DFT results

| Compound | System | Method | Remark | Result |
|---|---|---|---|---|
| Ru(acac)2(CO)2 adsorbed on Ru(0001) precovered with 5.0 CH3 per nm² | 1.59 nm² cell, acac: acetylacetonate | optB88-vdW//rev-vdW-DF2 | the same calculation in rev-vdW-DF2 missed its lab check on clean surfaces | adsorption energy (negative if bound) -1.93 eV; change in adsorption energy from the clean surface (positive if weaker) 0.83 eV |
| octafluorocyclobutane adsorbed on Si(111), with one Cl on each top Si atom | intact molecule, surface coverage 0.87 nm^-2 | rev-vdW-DF2//r2SCAN+rVV10 | not checked against measurements | adsorption energy (negative if bound) -0.21 eV |
| CF3COOH precursor or reactant on an unpassivated monoclinic HfO2(-111) surface | intact molecule, surface coverage 0.76 nm^-2 | ωB97M-V//r2SCAN+rVV10 | not checked against measurements; at best metastable, as a reacted form is lower in r2SCAN+rVV10; a bond of the surface opens | adsorption energy (negative if bound) -2.29 eV |
| HNMe2 adsorbed on bare amorphous Al2O3 | intact molecule, surface coverage 0.90 nm^-2 | ωB97M-V//r2SCAN+rVV10 | not checked against measurements; one small patch, and a learned potential made the glass | adsorption energy (negative if bound) -1.88 eV |
| SiH3CH3* on Si-terminated NbSi2(10-12) precovered by N(CH3)2* at 3.9 nm⁻² | A = 1.53 nm² | optB88-vdW//rev-vdW-DF2 | the same calculation in rev-vdW-DF2 missed its lab check on clean surfaces; an adsorbed state may be short-lived | adsorption energy (negative if bound) -0.40 eV |
| Ru(CO)5* on Al-terminated RuAl(100) precovered by CH3CH(CH2)CH3* at 3.1 nm⁻² | A = 1.61 nm² | RPBE//rev-vdW-DF2 | the same calculation in rev-vdW-DF2 missed its lab check on clean surfaces | adsorption energy (negative if bound) 0.92 eV; change in adsorption energy from the clean surface (positive if weaker) 1.32 eV |
| CH3CHO(ads) on NiAl(100) with Al termination | - | rev-vdW-DF2 | this method missed its lab check | adsorption energy (negative if bound) -2.47 eV; formation energy (against CH4(g), H2O(g) and H2(g)) 0.08 eV |
| Ir(EtCp)(cod) adsorbed on Ir(211) precovered with 7.7 NH per nm² | 1.82 nm² cell, cod: 1,5-cyclooctadiene | RPBE//rev-vdW-DF2 | the same calculation in rev-vdW-DF2 missed its lab check on clean surfaces; an adsorbed state may be short-lived | adsorption energy (negative if bound) 0.58 eV |